Simulation summary

Crystal; Space group; Case; Theory; Result
ScNi2; Fd-3m; -; DFT-r2SCAN; bulk modulus 156 GPa
ScTi3O8(201); #2; on: anion; r2SCAN+U; adsorption energy of H on an anion -3.06 eV